First-principles data

Pb2TiTcO6 (Pc)
functional: r2SCAN, an upper bound
energy gain from the polar distortion: 4.0 meV atom⁻¹
ferroelectric switching barrier: 4.0 meV atom⁻¹

barium nickel fluoride (Cmc21)
functional: r2SCAN, an upper bound
energy gain from the polar distortion: 7.1 meV atom⁻¹
ferroelectric switching barrier: 7.1 meV atom⁻¹